First-principles data

RPBE//rev-vdW-DF2 gives WBr5* dissociation into WBr4* and Br* on the Si-terminated (112) surface of tetragonal WSi2 with 6.4 preadsorbed Cl atoms per nm² (slab cell with a surface area of 1.24 nm²) (remark: the surface itself rearranges; the layer rearranges into a higher form than its reference, and a lower one may exist; the layer has a lower arrangement that the search missed; may include a further rebuilding of the surface; the reactant is unbound in this method, so this means little) an activation barrier relative to the adsorbed reactant of 0.02 eV.

B3LYP-D4/C-PCM gives the second transition state in the aqueous cleavage of the Si-O bond of SiF3-OSn(OH)3 (a cluster model of a silicate of Sn) by water (3 further explicit waters, in pure water, associative path; at this point: H transfer) a Si(central)–O(leaving) bond length of 1.619 Å and a modulus of the imaginary frequency ω_i of 652 cm-1.

r2SCAN on r2SCAN+rVV10 geometries predicts that a Cl atom (bonded to Ta, and to Ge of the surface) of intact adsorbed TaCl5 on clean (100) surface of germanium with p(2×2) ordering of buckled dimers (adsorbate coverage of 0.78 per nm²) has a ground-state Bader charge of Cl of -0.58 e, a Bader charge of Cl with the core hole (hole charge included) of 0.01 e and an adsorbate Bader electron gain in the core-hole state (overstates charge transfer) of 0.31.

RPBE predicts that W substituting for Ir at the coincidence interface of IrAl(110) with O-terminated α-quartz SiO2(0001) (one solute atom per 1.27 nm², matched at 10:6 surface cells, rotated by 0°, SiO2 strained by 1.4% and -0.6%) (remark: the same calculation in r2SCAN missed its lab check; an idealized interface, with no sites tried inside the SiO2; the partner has distorted; the conductor would break within itself first; the fracture surfaces are metastable; the bare oxygen-rich face may have a lower form) has a free-surface minus interface segregation energy per solute atom (Rice-Wang, negative = embrittling), with the solute on the IrAl fracture surface of 1.15 eV.